Computed values

Task: estimate the DFT (r2SCAN) result for a neutral phosphorus vacancy in Ga₄PAs₃ in Amm2 (supercell size: 32 atoms) (remark: doubtful: the moment doesn't fit the electron count, so bands are partly filled on this k-mesh).
Answer: total spin moment ms of the cell 0.887 μ_B and max. atomic spin moment ms 0.121 μ_B

Q: What does DFT (PBEsol) give for nitrogen replacing oxygen (site 1 of 2) in SrZnO₂ (strontium zinc oxide) in Pna2₁ (sublattice concentration 1/16) (remark: doubtful: it relaxed to a cell whose proportions differ from the given one's by over 8%)?
A: The total spin moment ms of the cell is 1 μ_B and the max. atomic spin moment ms is 0.602 μ_B.